Calculations on Ni4PtSn [P6/mmm] with r2SCAN meta-GGA yield a unscreened plasma energy of free electrons of 4.85 eV, a lowest plasmon of 14.26 eV, a plasmonic quality −ε1/ε2 at 633 nm of 0.33, a sunlight absorbed by an opaque piece of 35 %, a daylight through a 10 nm film of 24 % and a width of hyperbolic range of 0.00 eV.
With r2SCAN meta-GGA, we obtain for Hf2Pd2Ag2InAl [P-4m2] a unscreened plasma energy of free electrons of 4.02 eV, a least unscreened plasma energy over polarisations of 3.74 eV, a lowest plasmon of 12.96 eV, a plasmonic quality −ε1/ε2 at 633 nm of 0.18, a sunlight absorbed by an opaque piece of 48 % and a daylight through a 10 nm film of 38 %.
With r2SCAN meta-GGA, we obtain for Ta2NbRu [Fm-3m] a unscreened plasma energy of free electrons of 5.77 eV, a lowest plasmon of 11.26 eV, a plasmonic quality −ε1/ε2 at 633 nm of 0.22, a sunlight absorbed by an opaque piece of 34 %, a daylight through a 10 nm film of 17 % and a mean interband ε2 from 800 to 2500 nm of 58.
Calculations on CaRhGe3 [Cmmm] with r2SCAN meta-GGA yield a unscreened plasma energy of free electrons of 4.28 eV, a least unscreened plasma energy over polarisations of 3.25 eV, a lowest plasmon of 15.54 eV, a plasmonic quality −ε1/ε2 at 633 nm of 0.03, a sunlight absorbed by an opaque piece of 45 % and a daylight through a 10 nm film of 40 %.
With r2SCAN meta-GGA, we obtain for Y3Pt2Zn9 [Immm] a unscreened plasma energy of free electrons of 3.71 eV, a least unscreened plasma energy over polarisations of 2.81 eV, a lowest plasmon of 13.64 eV, a plasmonic quality −ε1/ε2 at 633 nm of 0.55, a sunlight absorbed by an opaque piece of 35 % and a daylight through a 10 nm film of 31 %.
With r2SCAN meta-GGA, we obtain for Hf6MoIr5 [Cmmm] a unscreened plasma energy of free electrons of 5.05 eV, a least unscreened plasma energy over polarisations of 4.70 eV, a lowest plasmon of 15.92 eV, a sunlight absorbed by an opaque piece of 44 %, a daylight through a 10 nm film of 23 % and a width of hyperbolic range of 0.00 eV.
Calculations on Pd4AuTe8 [R-3m] with r²SCAN+rVV10 yield a unscreened plasma energy of free electrons of 3.65 eV, a lowest plasmon of 16.72 eV, a plasmonic quality −ε1/ε2 at 633 nm of 0.53, a sunlight absorbed by an opaque piece of 37 %, a daylight through a 10 nm film of 29 % and a width of hyperbolic range of 0.00 eV.
With r2SCAN meta-GGA, we obtain for Zr3PbO [Cmcm] a unscreened plasma energy of free electrons of 3.07 eV, a least unscreened plasma energy over polarisations of 2.33 eV, a lowest plasmon of 16.37 eV, a sunlight absorbed by an opaque piece of 45 %, a daylight through a 10 nm film of 26 % and a width of hyperbolic range of 0.00 eV.
Calculations on La3N2 [R-3m] with r²SCAN+rVV10 yield a unscreened plasma energy of free electrons of 3.25 eV, a least unscreened plasma energy over polarisations of 2.54 eV, a lowest plasmon of 11.85 eV, a plasmonic quality −ε1/ε2 at 633 nm of 0.09, a sunlight absorbed by an opaque piece of 56 % and a daylight through a 10 nm film of 63 %.
Calculations on Zr2MnZn [P4/mmm] with r2SCAN meta-GGA yield a unscreened plasma energy of free electrons of 3.68 eV, a least unscreened plasma energy over polarisations of 2.33 eV, a lowest plasmon of 15.52 eV, a plasmonic quality −ε1/ε2 at 633 nm of 0.00, a sunlight absorbed by an opaque piece of 44 % and a daylight through a 10 nm film of 27 %.
With r2SCAN meta-GGA, we obtain for LaY2Rh2 [Cmcm] a unscreened plasma energy of free electrons of 3.13 eV, a least unscreened plasma energy over polarisations of 2.61 eV, a lowest plasmon of 11.14 eV, a sunlight absorbed by an opaque piece of 46 %, a daylight through a 10 nm film of 25 % and a width of hyperbolic range of 0.00 eV.
With r2SCAN meta-GGA, we obtain for Ti2Pd3 [Cmcm] a unscreened plasma energy of free electrons of 3.06 eV, a least unscreened plasma energy over polarisations of 2.70 eV, a sunlight absorbed by an opaque piece of 47 %, a daylight through a 10 nm film of 23 % and a mean interband ε2 from 800 to 2500 nm of 33.
Calculations on ZrTi3Cu2 [P4mm] with r2SCAN meta-GGA yield a unscreened plasma energy of free electrons of 3.04 eV, a least unscreened plasma energy over polarisations of 2.29 eV, a lowest plasmon of 15.62 eV, a plasmonic quality −ε1/ε2 at 633 nm of 0.01, a sunlight absorbed by an opaque piece of 39 % and a daylight through a 10 nm film of 16 %.
Calculations on La6AgGa5 [Immm] with r2SCAN meta-GGA yield a unscreened plasma energy of free electrons of 2.26 eV, a least unscreened plasma energy over polarisations of 2.02 eV, a lowest plasmon of 12.21 eV, a plasmonic quality −ε1/ε2 at 633 nm of 0.20, a sunlight absorbed by an opaque piece of 39 % and a daylight through a 10 nm film of 21 %.
Calculations on La2Cu4AgAl3 [P-4m2] with r2SCAN meta-GGA yield a unscreened plasma energy of free electrons of 4.13 eV, a least unscreened plasma energy over polarisations of 3.34 eV, a lowest plasmon of 12.47 eV, a plasmonic quality −ε1/ε2 at 633 nm of 0.52, a sunlight absorbed by an opaque piece of 35 % and a daylight through a 10 nm film of 35 %.
With r2SCAN meta-GGA, we obtain for BaSrLa2 [P4mm] a unscreened plasma energy of free electrons of 1.77 eV, a least unscreened plasma energy over polarisations of 1.36 eV, a lowest plasmon of 8.20 eV, a plasmonic quality −ε1/ε2 at 633 nm of 0.72, a sunlight absorbed by an opaque piece of 36 % and a daylight through a 10 nm film of 35 %.
Calculations on Y4Pt2Zn [R-3m] with r2SCAN meta-GGA yield a unscreened plasma energy of free electrons of 3.46 eV, a least unscreened plasma energy over polarisations of 3.39 eV, a lowest plasmon of 12.19 eV, a plasmonic quality −ε1/ε2 at 633 nm of 0.63, a sunlight absorbed by an opaque piece of 42 % and a daylight through a 10 nm film of 50 %.
Calculations on SrZn3Ge2 [C2/m] with r2SCAN meta-GGA yield a unscreened plasma energy of free electrons of 2.94 eV, a least unscreened plasma energy over polarisations of 1.89 eV, a lowest plasmon of 13.15 eV, a sunlight absorbed by an opaque piece of 44 %, a daylight through a 10 nm film of 16 % and a width of hyperbolic range of 0.00 eV.
With r2SCAN meta-GGA, we obtain for TaWC [P3m1] a unscreened plasma energy of free electrons of 5.85 eV, a least unscreened plasma energy over polarisations of 5.61 eV, a lowest plasmon of 23.73 eV, a sunlight absorbed by an opaque piece of 42 %, a daylight through a 10 nm film of 23 % and a width of hyperbolic range of 0.00 eV.
Calculations on TiRh4Al3 [P4/mmm] with r2SCAN meta-GGA yield a unscreened plasma energy of free electrons of 3.99 eV, a lowest plasmon of 19.44 eV, a sunlight absorbed by an opaque piece of 53 %, a daylight through a 10 nm film of 28 %, a width of hyperbolic range of 0.00 eV and a mean interband ε2 from 800 to 2500 nm of 17.
Calculations on TaVWMo [F-43m] with r2SCAN meta-GGA yield a unscreened plasma energy of free electrons of 7.48 eV, a lowest plasmon of 11.14 eV, a sunlight absorbed by an opaque piece of 35 %, a daylight through a 10 nm film of 16 % and a mean interband ε2 from 800 to 2500 nm of 28.
With r2SCAN meta-GGA, we obtain for NiCu5Al2 [P4/mmm] a unscreened plasma energy of free electrons of 7.23 eV, a least unscreened plasma energy over polarisations of 6.82 eV, a lowest plasmon of 17.48 eV, a plasmonic quality −ε1/ε2 at 633 nm of 1.3, a sunlight absorbed by an opaque piece of 27 % and a daylight through a 10 nm film of 41 %.
With r2SCAN meta-GGA, we obtain for Rh2NiAl [P4/mmm] a unscreened plasma energy of free electrons of 2.95 eV, a least unscreened plasma energy over polarisations of 2.44 eV, a lowest plasmon of 19.33 eV, a plasmonic quality −ε1/ε2 at 633 nm of 0.17, a sunlight absorbed by an opaque piece of 37 % and a daylight through a 10 nm film of 18 %.
Calculations on Au2SiTe4 [I-42m] with r²SCAN+rVV10 yield a unscreened plasma energy of free electrons of 2.56 eV, a least unscreened plasma energy over polarisations of 2.39 eV, a lowest plasmon of 14.51 eV, a sunlight absorbed by an opaque piece of 57 %, a daylight through a 10 nm film of 63 % and a width of hyperbolic range of 0.00 eV.
Calculations on PdAuBi [I4mm] with r2SCAN meta-GGA yield a unscreened plasma energy of free electrons of 6.59 eV, a least unscreened plasma energy over polarisations of 6.19 eV, a lowest plasmon of 13.49 eV, a plasmonic quality −ε1/ε2 at 633 nm of 0.00, a sunlight absorbed by an opaque piece of 35 % and a daylight through a 10 nm film of 19 %.
Calculations on Y2MgAu4Si3 [P-4m2] with r2SCAN meta-GGA yield a unscreened plasma energy of free electrons of 4.20 eV, a least unscreened plasma energy over polarisations of 3.83 eV, a lowest plasmon of 14.35 eV, a sunlight absorbed by an opaque piece of 45 %, a daylight through a 10 nm film of 27 % and a width of hyperbolic range of 0.00 eV.
Calculations on A15 Nb3Pb with r2SCAN meta-GGA yield a unscreened plasma energy of free electrons of 3.44 eV, a lowest plasmon of 19.20 eV, a plasmonic quality −ε1/ε2 at 633 nm of 0.00, a sunlight absorbed by an opaque piece of 41 %, a daylight through a 10 nm film of 18 % and a mean interband ε2 from 800 to 2500 nm of 42.
With r2SCAN meta-GGA, we obtain for Sc4CSe2 [Cmmm] a unscreened plasma energy of free electrons of 2.99 eV, a least unscreened plasma energy over polarisations of 2.14 eV, a lowest plasmon of 17.07 eV, a sunlight absorbed by an opaque piece of 59 %, a daylight through a 10 nm film of 54 % and a width of hyperbolic range of 0.00 eV.
With r2SCAN meta-GGA, we obtain for La2Cu3AlGe4 [P-4m2] a unscreened plasma energy of free electrons of 3.08 eV, a least unscreened plasma energy over polarisations of 1.48 eV, a lowest plasmon of 14.64 eV, a sunlight absorbed by an opaque piece of 44 %, a daylight through a 10 nm film of 20 % and a width of hyperbolic range of 0.00 eV.
Calculations on Ta5B2As [I4/mcm] with r2SCAN meta-GGA yield a unscreened plasma energy of free electrons of 3.42 eV, a lowest plasmon of 22.61 eV, a sunlight absorbed by an opaque piece of 44 %, a daylight through a 10 nm film of 23 %, a width of hyperbolic range of 0.00 eV and a mean interband ε2 from 800 to 2500 nm of 41.
With r2SCAN meta-GGA, we obtain for La2CuZn4Ga3 [P-4m2] a unscreened plasma energy of free electrons of 4.58 eV, a least unscreened plasma energy over polarisations of 4.37 eV, a lowest plasmon of 13.15 eV, a sunlight absorbed by an opaque piece of 40 %, a daylight through a 10 nm film of 23 % and a width of hyperbolic range of 0.00 eV.
With r2SCAN meta-GGA, we obtain for La3Ag2Sn4 [C2/m] a unscreened plasma energy of free electrons of 2.62 eV, a least unscreened plasma energy over polarisations of 2.17 eV, a lowest plasmon of 12.52 eV, a sunlight absorbed by an opaque piece of 49 %, a daylight through a 10 nm film of 24 % and a width of hyperbolic range of 0.00 eV.